{"compound": "amorphous SiO2 slab carrying 4.1 F atoms per nm² of surface", "system": "etch step (*O)3SiF + FNO(g) → (*O)2SiF2 + *ONO (FNO breaking the Si-O back bond), Si site, starting coordination 1 F (1.56 Å) + 3 O (1.61, 1.62, 1.64 Å), rupture of the 1.64 Å bond, lateral cell area 1.45 nm²", "method": "RPBE//r2SCAN+rVV10", "remark": "r2SCAN+rVV10 missed its lab check on barriers; a lower path may exist; one patch of a glass that a learned potential made; one site of one small amorphous model; the surface is metastable, as it has a lower form", "activation energy E_a with respect to the adsorbed reactant state [eV]": 0.53, "ΔE_TS vs. isolated reactants [eV]": 0.97, "backward activation energy E_a,b [eV]": 2.05, "effective barrier (largest energy rise from an earlier to a later state along the pathway) [eV]": 0.97}